- ZrTe2 (P63mc): r²SCAN+D3(BJ) density 6.087 g/cc, mean nearest-neighbor separation 2.903 angstrom, lattice parameter a 3.987 angstrom, c lattice constant 13.73 angstrom, Zr-site bond length averaged over the 6 nearest neighbours 2.904 angstrom [lab value: ZrTe2 (P-3m1): density = 6.38 g/cm³]
- intermetallic FeCo2Pt5 (Imma): r²SCAN density 16.92 g/cc, mean nearest-neighbor separation 2.654 angstrom, lattice parameter a 7.671 angstrom, lattice parameter b 7.676 angstrom, c lattice constant 7.660 angstrom
- nickel copper sulfide (Ni2CuS6) (C2/m): r²SCAN+D3(BJ) density 4.315 g/cc, mean nearest-neighbor separation 2.140 angstrom, lattice parameter a 8.927 angstrom, lattice parameter b 3.575 angstrom, c lattice constant 9.385 angstrom, β angle of the conventional unit cell 106.4 deg
- intermetallic Sc4ZrLi5 (P4/mmm): r²SCAN density 2.441 g/cc, mean nearest-neighbor separation 2.990 angstrom, lattice parameter a 3.462 angstrom, c lattice constant 17.36 angstrom, Li-site bond length averaged over the 8 nearest neighbours 3.001 angstrom
- In2AlAs2Sb (P-3m1): r²SCAN density 6.350 g/cc, mean nearest-neighbor separation 2.791 angstrom, lattice parameter a 3.944 angstrom, c lattice constant 10.25 angstrom, As-site bond length averaged over the 6 nearest neighbours 2.750 angstrom
- AgLiIn2Te4 (P1): GGA-PBEsol density 5.447 g/cc, mean nearest-neighbor separation 2.716 angstrom, lattice parameter a 7.802 angstrom, lattice parameter b 7.829 angstrom, c lattice constant 9.053 angstrom
- indium(III) telluride (In2Te3) (Fddd): GGA-PBEsol density 6.508 g/cc, mean nearest-neighbor separation 2.902 angstrom, lattice parameter a 8.214 angstrom, lattice parameter b 12.04 angstrom, c lattice constant 25.28 angstrom, In-site bond length averaged over the 6 nearest neighbours 2.989 angstrom [lab value: In2Te3 (fcc, F-43m): density = 5.78 g/cm³]
- LiAgHgSnS3Te (Cm): r²SCAN density 5.220 g/cc, mean nearest-neighbor separation 2.468 angstrom, lattice parameter a 11.90 angstrom, lattice parameter b 8.487 angstrom, c lattice constant 8.286 angstrom, β angle of the conventional unit cell 90.33 deg